Simulation summary

tungsten carbide (WC) in P6̄m2, Ni diffusion by exchange with a vacancy, C-substitutional, in a pair with V_C, rich limits at Δμi = 0 or zero vacancy formation energy, whichever is reached first, without other compounds; optB86b-vdW on r2SCAN geometries (remark: the same calculation in r2SCAN missed its lab check; diffusion in real samples may be far faster); activation energy for diffusion including vacancy formation in the tungsten-rich limit: 4.30 eV; activation energy for diffusion including vacancy formation in the carbon-rich limit: 4.79 eV
molybdenum phosphide (MoP) in P6̄m2, Ru diffusion by exchange with a vacancy, P-substitutional, in a pair with V_P, rich limits at Δμi = 0 or zero vacancy formation energy, whichever is reached first, without other compounds; optB86b-vdW on r2SCAN geometries (remark: the same calculation in r2SCAN missed its lab check; an upper bound; a lower path may be missing; diffusion in real samples may be far faster); activation energy for diffusion including vacancy formation in the molybdenum-rich limit: 2.86 eV; activation energy for diffusion including vacancy formation in the phosphorus-rich limit: 4.23 eV